First-principles data

2×1-reconstructed (100) face of silicon with each row consisting of identically oriented OH–Si–Si–H dimers, band of the antisymmetric C-H stretch of CH2 bonded to C and N (the lower in wavenumber of 2 such; one mode per cell) at the reacting site after the step O-H* + Hf(NEtMe)4 → O-Hf(NEtMe)3* + HNEtMe, 1.2 nm² cell; rev-vdW-DF2 (remark: the product may have lower forms); average interatomic distance in the bonds that stretch 1.113 Å
β-Si3N4(0001) surface terminated with 6.0 NH2 and 6.0 NH per nm², band of the Si-N stretch of NH2 bonded to Si (mixed with the motion of the slab's own bonds; one mode per cell) at the reacting site before the step Mo(CO)6 → Mo(CO)5* + CO, 1.5 nm² cell; r2SCAN+rVV10; average interatomic distance in the bonds that stretch 1.728 Å; Cartesian force constant of the bonded pair projected onto the bond axis 20.2 eV/Å²; weight of the assigned motion in the band 63 %
hydroxylated (101) face of α-cristobalite SiO2 with 4.9 OH nm⁻² present as single silanols, band of the Si-O stretch of OH bonded to Hf and Si (mixed with the motion of the slab's own bonds; one mode per cell) at the reacting site before the step O-HfCl3* + NH3 → O-HfCl2(NH2)* + HCl (earlier: HfCl4 binds at O-H and loses Cl as HCl), 1.6 nm² cell; DFT (PBEsol); average interatomic distance in the bonds that stretch 1.685 Å